Calculated properties

Q: What does CCSD(T) with measured sublimation enthalpies give for MoOCl3(g) + 3/2 H2O(g) → Mo(s) + 5/4 O2(g) + 3 HCl(g)?
A: The reaction enthalpy at 298 K is 5.65 eV.